1. Ir(111) substrate with a pseudomorphic Fe coating: rev-vdW-DF2 (remark: the same calculation in r2SCAN+rVV10 missed its lab check on wetting; a layer relaxed to another structure in this method) formation energy per atom of monolayer 2 relative to the unstrained bulk metal 0.08 eV, formation energy per atom of monolayer 3 relative to the unstrained bulk metal 0.23 eV
2. Pd(110) substrate with a pseudomorphic Ti coating: r²SCAN+rVV10 (remark: this method missed its lab check on wetting; the slab's magnetism may be an artefact; a stack has a lower form in a 2×2 cell) formation energy per atom of monolayer 2 relative to the unstrained bulk metal 0.42 eV
3. pseudomorphic V on Al(110): DFT-PBEsol (remark: the same calculation in r2SCAN+rVV10 missed its lab check on wetting; a layer relaxed to another structure in this method) formation energy per atom of monolayer 2 relative to the unstrained bulk metal 0.38 eV, formation energy per atom of monolayer 3 relative to the unstrained bulk metal -0.36 eV
4. Au(110) substrate with a pseudomorphic Zn coating: rev-vdW-DF2 (remark: the same calculation in r2SCAN+rVV10 missed its lab check on wetting; two layers have merged into one denser, buckled layer; includes a change of the substrate itself; a form with a torn or sheared substrate is lower) formation energy per atom of monolayer 2 relative to the unstrained bulk metal 0.17 eV
5. Au(110) substrate with a pseudomorphic Fe coating: rev-vdW-DF2 (remark: the same calculation in r2SCAN+rVV10 missed its lab check on wetting; two layers have merged into one denser, buckled layer; a form with a torn or sheared substrate is lower) formation energy per atom of monolayer 2 relative to the unstrained bulk metal 0.79 eV
6. pseudomorphic Pb on bare TaC(100): DFT-PBEsol (remark: the same calculation in r2SCAN+rVV10 missed its lab check on wetting; a layer relaxed to another structure in this method) formation energy per atom of monolayer 2 relative to the unstrained bulk metal 0.14 eV, formation energy per atom of monolayer 3 relative to the unstrained bulk metal 0.08 eV
7. epitaxial Nb film lattice-matched in plane to the bare TaC(100) substrate: DFT-PBEsol (remark: the same calculation in r2SCAN+rVV10 missed its lab check on wetting; a stack has a lower form in a 2×2 cell; a layer relaxed to another structure in this method) formation energy per atom of monolayer 2 relative to the unstrained bulk metal 0.20 eV, formation energy per atom of monolayer 3 relative to the unstrained bulk metal -0.31 eV
8. coherently strained Pd film on bare cubic TaN(100): RPBE (remark: the same calculation in r2SCAN+rVV10 missed its lab check on wetting; this method wrongly makes the bulk metal magnetic; depends on the slab's thickness, as the crystal is unstable; includes a change of the substrate itself; a form with a torn or sheared substrate is lower; a soft, vacancy-free slab, unlike the real crystal; the slab's layers can slide, which moves energies by 0.2 eV) formation energy per atom of monolayer 2 relative to the unstrained bulk metal -0.08 eV
9. pseudomorphic Re on bare cubic TaN(100): RPBE (remark: the same calculation in r2SCAN+rVV10 missed its lab check on wetting; depends on the slab's thickness, as the crystal is unstable; includes a change of the substrate itself; a form with a torn or sheared substrate is lower; a soft, vacancy-free slab, unlike the real crystal; the slab's layers can slide, which moves energies by 0.2 eV) formation energy per atom of monolayer 2 relative to the unstrained bulk metal -0.65 eV
10. Au(110) substrate with a pseudomorphic Ni coating: RPBE (remark: the same calculation in r2SCAN+rVV10 missed its lab check on wetting; two layers have merged into one denser, buckled layer; includes a change of the substrate itself; a form with a torn or sheared substrate is lower) formation energy per atom of monolayer 2 relative to the unstrained bulk metal 0.82 eV
11. Au(110) substrate with a pseudomorphic Co coating: r²SCAN+rVV10 (remark: this method missed its lab check on wetting; two layers have merged into one denser, buckled layer; includes a change of the substrate itself; a form with a torn or sheared substrate is lower; the reference is hcp Co, though this method puts fcc lower) formation energy per atom of monolayer 2 relative to the unstrained bulk metal 0.90 eV
12. Pt(100) substrate with a pseudomorphic Ta coating: r²SCAN+rVV10 (remark: this method missed its lab check on wetting; the program warned about an electronic state) formation energy per atom of monolayer 2 relative to the unstrained bulk metal -0.33 eV, formation energy per atom of monolayer 3 relative to the unstrained bulk metal 0.30 eV
13. pseudomorphic Ru on Pd(111): r²SCAN+rVV10 (remark: this method missed its lab check on wetting; the program warned about an electronic state; the slab's magnetism may be an artefact) formation energy per atom of monolayer 2 relative to the unstrained bulk metal -0.24 eV, formation energy per atom of monolayer 3 relative to the unstrained bulk metal -0.03 eV
14. pseudomorphic V on O-terminated TiN(111) (1 ML O at the next N positions): DFT-PBEsol (remark: the same calculation in r2SCAN+rVV10 missed its lab check on wetting; a layer relaxed to another structure in this method; an idealized termination) formation energy per atom of monolayer 2 relative to the unstrained bulk metal -0.24 eV, formation energy per atom of monolayer 3 relative to the unstrained bulk metal 0.28 eV
15. Cu(111) substrate with a pseudomorphic Ir coating: r²SCAN+rVV10 (remark: this method missed its lab check on wetting; a stack has a lower form in a 2×2 cell) formation energy per atom of monolayer 2 relative to the unstrained bulk metal 0.75 eV, formation energy per atom of monolayer 3 relative to the unstrained bulk metal 0.49 eV